{"compound": "4H SiC(11-20) on Pnma SrCO3(101)", "method": "r2SCAN+rVV10", "work of separation [J/m²]": 1.05, "shortest distance across [Å]": 1.77, "interface dipole [eV]": 2.89}